DFT results

Within HSE06 on r2SCAN+rVV10 geometries, monoclinic (P21/c) Hf0.5Zr0.5O2 with Co on 6.25% of the cation sites and compensating vacancies on 3.12% of the O sites (stress-free, one quasi-random Hf15Zr15Co2O62 cell) (remark: not checked against measurements) is found to have a shift of the highest occupied level from its position in the polar Pca2_1 phase, using anion alignment of -0.27 eV and a lowest unoccupied level relative to that of the polar Pca21 phase, aligned at the anions of 0.02 eV.

Within HSE06 on r2SCAN+rVV10 geometries, t-phase (P42/nmc) ZrO$_2$ with La and Ce dopants on 12.5% and 6.25% of the cation sites and compensating vacancies on 3.12% of the O sublattice (zero stress, one Zr$_{26}$La$_4$Ce$_2$O$_{62}$ special quasirandom structure (SQS)) (remark: not checked against measurements; the polar phase is strongly distorted; the tetragonal cell is distorted, and is tetragonal only on average) is found to have a shift of the highest occupied level from its position in the polar Pca2_1 phase, using anion alignment of -0.06 eV and a lowest unoccupied level relative to that of the polar Pca21 phase, aligned at the anions of 0.16 eV.

non-polar orthorhombic (Pbcn) Hf0.5Zr0.5O2 with Ga on 3.12% of the cation sites and F on 1.56% of the anion sites (stress-free, one quasi-random Zr16Hf15GaO63F cell) was studied in HSE06 on r2SCAN+rVV10 geometries (remark: not checked against measurements), where its shift of the highest occupied level from its position in the polar Pca2_1 phase, using anion alignment equals -0.37 eV and its lowest unoccupied level relative to that of the polar Pca21 phase, aligned at the anions equals 0.06 eV.

Within HSE06 on r2SCAN+rVV10 geometries, antipolar Pbca ZrO$_2$ co-doped with 3.12% Gd on the cation sublattice and 1.56% F on the anion sublattice (zero stress, one Zr$_{31}$GdO$_{63}$F special quasirandom structure (SQS)) (remark: not checked against measurements; 4f levels left out) is found to have a shift of the highest occupied level from its position in the polar Pca2_1 phase, using anion alignment of -0.12 eV and a lowest unoccupied level relative to that of the polar Pca21 phase, aligned at the anions of -0.18 eV.

tetragonal (P42/nmc) Hf0.5Zr0.5O2 with Lu on 3.12% of the cation sites and Ta on 3.12% of the cation sites (stress-free, one quasi-random Hf15Zr15LuTaO64 cell) was studied in HSE06 on r2SCAN+rVV10 geometries (remark: not checked against measurements), where its shift of the highest occupied level from its position in the polar Pca2_1 phase, using anion alignment equals -0.15 eV and its lowest unoccupied level relative to that of the polar Pca21 phase, aligned at the anions equals 0.08 eV.

antipolar orthorhombic (Pbca) Hf0.5Zr0.5O2 with Ga on 6.25% of the cation sites, Sc on 6.25% of the cation sites and compensating vacancies on 3.12% of the O sites (stress-free, one quasi-random Hf14Zr14Ga2Sc2O62 cell) was studied in HSE06 on r2SCAN+rVV10 geometries (remark: not checked against measurements; a more distorted form of the stress-free polar phase is lower), where its shift of the highest occupied level from its position in the polar Pca2_1 phase, using anion alignment equals -0.04 eV and its lowest unoccupied level relative to that of the polar Pca21 phase, aligned at the anions equals -0.13 eV.

Within HSE06 on r2SCAN+rVV10 geometries, Y/Ge co-doped o-HfO$_2$ (nonpolar Pbcn, 12.5 cation% Y, 6.25 cation% Ge, 3.12% of O sites vacant for charge compensation) (zero stress, one Hf$_{26}$Y$_4$Ge$_2$O$_{62}$ special quasirandom structure (SQS)) (remark: not checked against measurements) is found to have a shift of the highest occupied level from its position in the polar Pca2_1 phase, using anion alignment of -0.26 eV and a lowest unoccupied level relative to that of the polar Pca21 phase, aligned at the anions of -0.44 eV.

Within HSE06 on r2SCAN+rVV10 geometries, monoclinic (P21/c) Hf0.5Zr0.5O2 with In on 12.5% of the cation sites and compensating vacancies on 3.12% of the O sites (stress-free, one quasi-random Hf14Zr14In4O62 cell) (remark: not checked against measurements) is found to have a shift of the highest occupied level from its position in the polar Pca2_1 phase, using anion alignment of -0.04 eV and a lowest unoccupied level relative to that of the polar Pca21 phase, aligned at the anions of 0.33 eV.

ZrO$_2$ + 25 at.% Ti (cation basis), orthorhombic Pbca, antipolar (zero stress, one Zr$_{24}$Ti$_8$O$_{64}$ special quasirandom structure (SQS)) was studied in HSE06 on r2SCAN+rVV10 geometries (remark: not checked against measurements), where its shift of the highest occupied level from its position in the polar Pca2_1 phase, using anion alignment equals 0.02 eV and its lowest unoccupied level relative to that of the polar Pca21 phase, aligned at the anions equals -0.32 eV.

the P21/c monoclinic phase of ZrO$_2$ with Zn dopants at 3.12% of cation sites and charge-neutralizing O vacancies at 1.56% of sites (zero stress, one Zr$_{31}$ZnO$_{63}$ special quasirandom structure (SQS)) was studied in HSE06 on r2SCAN+rVV10 geometries (remark: not checked against measurements), where its shift of the highest occupied level from its position in the polar Pca2_1 phase, using anion alignment equals -0.06 eV and its lowest unoccupied level relative to that of the polar Pca21 phase, aligned at the anions equals 0.14 eV.

orthorhombic antipolar Hf$_{0.5}$Zr$_{0.5}$O$_2$ (space group No. 61, Pbca) containing aluminum on 12.5% and niobium on 12.5% of its cation sites (zero stress, one Hf$_{12}$Zr$_{12}$Al$_4$Nb$_4$O$_{64}$ special quasirandom structure (SQS)) was studied in HSE06 on r2SCAN+rVV10 geometries (remark: not checked against measurements), where its shift of the highest occupied level from its position in the polar Pca2_1 phase, using anion alignment equals -0.03 eV and its lowest unoccupied level relative to that of the polar Pca21 phase, aligned at the anions equals -0.25 eV.

Within HSE06 on r2SCAN+rVV10 geometries, antipolar orthorhombic (Pbca) HfO2 with Al on 12.5% of the cation sites and compensating vacancies on 3.12% of the O sites, with the dopants filling adjacent cation planes in turn, normal to the polar phase's b axis (Hf$_{28}$Al$_4$O$_{62}$ supercell, zero stress) (remark: not checked against measurements) is found to have a shift of the highest occupied level from its position in the polar Pca2_1 phase, using anion alignment of 0.15 eV and a lowest unoccupied level relative to that of the polar Pca21 phase, aligned at the anions of 0.13 eV.

La/Ta co-doped tetragonal HfO$_2$ (P42/nmc) with 12.5% La and 12.5% Ta on the cation sites (zero stress, one Hf$_{24}$La$_4$Ta$_4$O$_{64}$ special quasirandom structure (SQS)) was studied in HSE06 on r2SCAN+rVV10 geometries (remark: not checked against measurements; the polar phase is strongly distorted; the tetragonal cell is distorted, and is tetragonal only on average), where its shift of the highest occupied level from its position in the polar Pca2_1 phase, using anion alignment equals -0.09 eV and its lowest unoccupied level relative to that of the polar Pca21 phase, aligned at the anions equals -0.04 eV.

HfO$_2$ in the P21/c phase with Zr/(total cations) = 25% and the dopants filling adjacent cation sheets one at a time perpendicular to the polar cell's a axis (Hf$_{24}$Zr$_8$O$_{64}$ supercell, zero stress) was studied in HSE06 on r2SCAN+rVV10 geometries (remark: not checked against measurements), where its shift of the highest occupied level from its position in the polar Pca2_1 phase, using anion alignment equals 0.04 eV and its lowest unoccupied level relative to that of the polar Pca21 phase, aligned at the anions equals -0.38 eV.

Within HSE06 on r2SCAN+rVV10 geometries, tetragonal (P42/nmc) HfO2 with Al on 6.25% of the cation sites and Ta on 6.25% of the cation sites (stress-free, one quasi-random Hf28Al2Ta2O64 cell) (remark: not checked against measurements; the tetragonal cell is distorted, and is tetragonal only on average) is found to have a shift of the highest occupied level from its position in the polar Pca2_1 phase, using anion alignment of -0.16 eV and a lowest unoccupied level relative to that of the polar Pca21 phase, aligned at the anions of -0.15 eV.

the tetragonal (P42/nmc) phase of Hf$_{0.5}$Zr$_{0.5}$O$_2$ doped with Gd on 18.8% of cation sites, with 4.69% of the O sites vacant for charge compensation (zero stress, one Hf$_{13}$Zr$_{13}$Gd$_6$O$_{61}$ special quasirandom structure (SQS)) was studied in HSE06 on r2SCAN+rVV10 geometries (remark: not checked against measurements; the polar phase is strongly distorted; a more distorted form of the stress-free polar phase is lower; the tetragonal cell is distorted, and is tetragonal only on average; nearer to cubic than to tetragonal; 4f levels left out), where its shift of the highest occupied level from its position in the polar Pca2_1 phase, using anion alignment equals -0.02 eV and its lowest unoccupied level relative to that of the polar Pca21 phase, aligned at the anions equals 0.24 eV.